Within optB88-vdW//rev-vdW-DF2, the reaction Rh(acac)* → Rh* + acac* on Rh(100) (acac: acetylacetonate) (remark: the same calculation in rev-vdW-DF2 missed its lab check; the barrier may be too low, as DFT didn't follow the whole path) is found to have an activation barrier from the adsorbed reactant of 0.84 eV. Within RPBE//rev-vdW-DF2, the reaction MoHCp(CO)3* → MoHCp(CO)2* + CO* on Mo(110) precovered with 1.7 (Cp) per nm² (1.75 nm² cell) (remark: an adsorbed state may be short-lived; it may split as it lands; an earlier saddle may be higher) is found to have an activation barrier from the adsorbed reactant of 0.11 eV. Within rev-vdW-DF2, the reaction H2O* → OH* + H* on Ru(0001) precovered with 2.0 CH2CHCHCH2 per nm² (1.02 nm² cell) (remark: this method missed its lab check on clean surfaces' barriers) is found to have an activation barrier from the adsorbed reactant of 0.61 eV, a reverse activation barrier from the separately adsorbed products of 1.15 eV and an energy of the transition state less that on the clean surface, both relative to the gas of -0.04 eV. Within r²SCAN+rVV10//rev-vdW-DF2, HCHO* → HCO* + H* on Ir(111) precovered with 1.9 hfac nm⁻² (1.61 nm² cell, hfac: hexafluoroacetylacetonate) (remark: the same calculation in rev-vdW-DF2 missed its lab check on clean surfaces' barriers; the saddle is mainly another motion than the bond's breaking) is found to have an activation barrier from the adsorbed reactant of 0.20 eV and a reverse activation barrier from the separately adsorbed products of 0.82 eV. Within rev-vdW-DF2, the reaction Al(N(CH3)2)(acac)* → Al(N(CH3)2)* + acac* on Al/Ru-terminated RuAl(110) (acac: acetylacetonate) (remark: this method missed its lab check; DFT didn't follow the whole path) is found to have an activation barrier from the adsorbed reactant of 1.03 eV. the reaction Al(C2H5)* → Al* + C2H5* on Al/Cu-terminated θ-CuAl2(101) was studied in r²SCAN+rVV10//rev-vdW-DF2 (remark: the same calculation in rev-vdW-DF2 missed its lab check), where its activation barrier from the adsorbed reactant equals 0.78 eV.